Calculations on the reaction acac* + H2O2* → Hacac* + OOH* on Cu(111) (Hacac: acetylacetone (enol), acac: acetylacetonate) with rev-vdW-DF2 (remark: this method missed its lab check; a lower minimum lies just before the saddle; the top lies below the separated reactants or products) yield an activation barrier from the separately adsorbed reactants of -0.20 eV.
Calculations on the reaction Ni(dmap)* + H* → Ni* + Hdmap* on Ni/Si-terminated NiSi(010) (axes b < a < c) (Hdmap: 1-dimethylamino-2-propanol, dmap: 1-dimethylamino-2-propoxide) with r2SCAN+rVV10//rev-vdW-DF2 (remark: the same calculation in rev-vdW-DF2 missed its lab check; only an estimate, as no saddle converged) yield an activation barrier from the separately adsorbed reactants of 2.01 eV.